First-principles data

| formula | functional | remark | segregation energy from its most stable site in bulk Au (negative if bound) [eV] |
|---|---|---|---|
| GB diffusion of H in the Σ5 (310)[001] symmetric tilt GB of fcc Au | RPBE | the same calculation in r2SCAN missed its lab check | -0.34 |